Crystal & Space group & System & Theory & V/N [Å³ per atom] \\
\hline
orthorhombic PbZnSn2Se4 & #47 & - & PBEsol & 24.8 \\
rhombohedral InGa3As2Sb2 & #160 & - & vdW-DF2 & 31.3 \\
orthorhombic TiMo3 & #71 & - & PBEsol & 15.3 \\
monoclinic InGaAl4P2As4 & #8 & - & AM05 & 22.9 \\
trigonal Ba3HfZr2O9 & #164 & - & r2SCAN & 14.8 \\
CuInAl3GaO8 & R3m & -1% biaxial strain in the (0001) plane & HSE06 & 10.0 \\
monoclinic vanadium(V) sulfide & #11 & +1% biaxial strain in the (001) plane & HSE06+D3(BJ) & 19.3 \\
monoclinic La3Tl3Se2STe3 & #8 & - & r2SCAN & 34.8 \\
monoclinic Li4TiSnO6 & #12 & - & SevenNet-0 (machine-learned potential) & 10.2 \\
MgZn3Se3Te & Amm2 & +1.5% biaxial strain in the (001) plane & GAM & 27.5 \\
NaCs4NBr2 & R-3m & - & r2SCAN & 38.2 \\
tetragonal AgAu2AsS4 & #121 & - & r2SCAN & 22.3 \\